First-principles data

| formula | system | method | remark | 1-sigma scatter of the Zn 2p core-electron binding energy shift (ΔCEBE) across 7 sites where the atom concerned is zinc [eV] |
|---|---|---|---|---|
| amorphous Ga-Zn oxide (Ga:Zn = 5:1) | metal atom (of those within 4 Å) whose 1s level changes most at an O vacancy (charge +2) | LAK ΔSCF on r2SCAN geometries | not checked against measurements; a learned potential made the glass; most sites include a lasting rearrangement of the glass | 0.45 |